DFT results

ωB97M-V/SMD//B3LYP-D4 with no outer waters gives the dication [Cr(C2H8N2)(OH)(H2O)3]²⁺ in water (octahedral, quartet, ligand bound by 2 amine N; ligand, in any protonation state: ethylenediamine) a partial charge on Cr from IAO population analysis of 1.50 e, an intrinsic atomic orbital charge on the ethylenediamine ligand of 0.55 e, a ⟨q_IAO⟩ of the H₂O ligands of 0.17 e, a net IAO charge on coordinated hydroxide of -0.56 e, a most positive IAO partial charge among the hydrogen atoms of 0.445 e and a net spin population (α − β) on Cr of 2.97.